We ran DFT (PBEsol) on KC2O2 (C2/m) and found that its average K-site bond length (6 nearest neighbors) is 2.747 Å.
When CoRh$_3$Si$_8$ (cobalt rhodium silicide) (#221) is calculated with DFT (PBEsol), the cell volume per atom is 14.3 Å^3/atom.
We ran DFT (PBEsol) on RuNiAgAl2 (I4mm) and found that its lowest q = 0 optical phonon frequency ν$_{opt}$ (minus sign if imaginary) is 109.7 cm⁻¹, its phonon-limited basal-plane resistivity at 300 K is 9.164 micro-ohm cm, its phonon resistivity ρ$_{ph}$ parallel to c at T = 300 K is 11.26 micro-ohm cm, its λ$_e$-ph is 0.203 and its 300 K electron mean free path is 12.89 nm.
We ran HISS on Ta$_2$PdRu$_5$Si$_4$ (tantalum palladium ruthenium silicide) (#139) and found that its computed band-gap energy is 0.00 eV.
When CuAsTe (Pmn21) is calculated with SevenNet-0 (machine-learned potential), the B$_0$ is 76 GPa.
When MgPbF6 (R-3) is calculated with AFQMC, the cohesive energy is 4.019 eV per atom.
We ran r2SCAN+SOC on Li2PdAl (F-43m) (on the lattice of Li2AgAl) and found that its density of states within about 0.2 eV of the Fermi energy is 0.377 states/eV per atom and its ⟨v$_F$⟩ is 8.570 10⁵ m/s.
We ran hybrid DFT (HSE06) on ZrO$_2$ (zirconium oxide) (#137) and found that its computed band-gap energy is 5.73 eV. In experiments on ZrO2 (P42/nmc), the band gap is 5.8 eV (tetragonal).
When SnGe4Si (Imm2) is calculated with DFT (PBEsol) (remark: without LO-TO splitting), the highest phonon wavenumber at q = 0 (without LO–TO splitting) is 360 cm⁻¹.
When CH$_4$ (#217) (at 1 GPa) is calculated with PET-OMat-S+D3(BJ) (machine-learned potential), the cell volume per atom is 8.1 Å^3/atom.
When ordered Sn$_{0.4}$Si$_{0.1}$Ge$_{0.5}$ (#160) is calculated with PET-OMat-S (machine-learned potential), the B$_0$ is 48 GPa.
When ZnAl$_2$O$_4$ spinel ((110) in-plane biaxial strain of -3%) is calculated with hybrid DFT (HSE06), the computed direct band gap is 6.055 eV.
We ran MS2 on LaZr2Ir2 (I4/mmm) (at 3 GPa) and found that its density of states within about 0.2 eV of the Fermi energy is 0.722 states/eV per atom.
When Sr$_2$SiN$_2$F$_2$ (#164) is calculated with DFT (PBEsol), the cell volume per atom is 17.9 Å^3/atom.
We ran DFT (r2SCAN) on Mg$_2$SiO$_4$ (#227) and found that its computed band-gap energy is 5.96 eV. Experiment gives Mg2SiO4 (forsterite, Pnma) a band gap of 8.4 eV (single crystal).
When TiRuAl$_2$ intermetallic (#225) is calculated with PET-OMat-S (machine-learned potential), the formation enthalpy is -0.45 eV per atom.
When CaAg$_3$B (calcium silver boride) (#187) is calculated with vdW-DF-C09, the cell volume per atom is 17.9 Å^3/atom.
When Rb$_2$NaIrO$_6$ (rubidium sodium iridium oxide) (#225) is calculated with DFT-LDA, the formation enthalpy is -1.31 eV per atom.
We ran PET-OMAD-S (machine-learned potential) on ZrAuCd$_4$ intermetallic (#191) (at the lattice parameters of ZrAuZn$_4$) and found that its lowest q = 0 optical phonon frequency ν$_{opt}$ (minus sign if imaginary) is -76.74 cm⁻¹.
We ran DFT (PBEsol) on TiZr4 (R-3m) and found that its cell volume per atom is 20.8 Å^3/atom.
When NaBaSF (#129) (+3.6% uniaxial deformation along [001]) is calculated with hybrid DFT (HSE06), the computed band-gap energy is 4.24 eV.
We ran DFT (r2SCAN) on AgCuIn$_2$S$_4$ (silver copper indium sulfide) (#121) and found that its formation enthalpy is -0.62 eV per atom.
We ran hybrid DFT (HSE06) on MgCd$_2$HgS$_4$ (magnesium cadmium mercury sulfide) (#121) ((001) in-plane biaxial strain of +0.5%) and found that its computed direct band gap is 2.147 eV.
When Zn$_2$Ge$_2$PAs$_3$ (#5) is calculated with DFT (PBEsol), the θ$_D$ from elastic constants is 343.4 K.
When AgCuAl$_2$Te$_4$ (silver copper aluminum telluride) (#121) is calculated with optB88-vdW, the conduction-band effective mass is 0.08 m0.
When VTa$_2$ intermetallic (#164) is calculated with DFT (r2SCAN), the cell volume per atom is 16.6 Å^3/atom.
When WRu2Ni (P4/mmm) is calculated with HSE03, the lowest q = 0 optical phonon frequency ν$_{opt}$ (minus sign if imaginary) is 105.5 cm⁻¹.
We ran PET-OMat-S (machine-learned potential) on ZnSnP2 (P-4m2) (at 2 GPa) and found that its cell volume per atom is 22.5 Å^3/atom.
When Mo$_2$C (molybdenum carbide) (#164) is calculated with DFT (r2SCAN), the formation enthalpy is -0.11 eV per atom. In experiments on Mo2C (β, hexagonal, P63/mmc), the formation enthalpy is -46 kJ/mol (298 K).
When K$_2$NaBr$_3$ (potassium sodium bromide) (#71) is calculated with vdW-DF, the isotropic aggregate V$_S$ is 1.895 km s⁻¹ and the θ$_D$ from elastic constants is 192.6 K.
When Zn$_6$HfO$_8$ (zinc hafnium oxide) (#225) is calculated with PBEsol+U, the cell volume per atom is 10.7 Å^3/atom.
When HfZrO4 (P-4m2) (1 + 1 superlattice) is calculated with DFT (PBEsol), the maximum phonon frequency at Γ (simulation cell) is 649.2 cm⁻¹.